Calculated properties

amorphous Al2O3 with 7.2 OH/nm², reaction CH3O3S* + H2 → MeSO3H + H* at a full inhibitor layer of methanesulfonic acid (bound by MeSO3H + OH* → CH3SO3* + H2O; 3.6 per nm²), 1.11 nm² periodic slab model by r²SCAN+rVV10 (remark: one patch of a glass that a learned potential made; the reference surface relaxed to a lower form; the slab has a lower form) -> H–Al bond length of the newly formed bond in the product 1.60 angstrom